DFT results

Calculations on an F atom (in C5HF6O2; bonded to C; one of 6 alike) of reacted hexafluoroacetylacetone (enol) (split into C5HF6O2 (on Hf) and H (on O)) on hydroxylated monoclinic HfO2(001), with 7.6 bridging OH per nm² (coverage 0.95 per nm²) with r²SCAN ΔSCF on r²SCAN+rVV10 geometries (remark: not checked against measurements; other products may be lower) yield a ΔE_B(F 1s) vs. F bonded to C in gas-phase Hhfac, mean of 6 alike atoms of -1.27 eV, an initial-state part of the F 1s shift (relative to F bonded to C in gaseous Hhfac, a mean over 6 such atoms) of -0.52 eV and a final-state (screening) part of the F 1s shift (relative to F bonded to C in gaseous Hhfac, a mean over 6 such atoms) of -0.75 eV.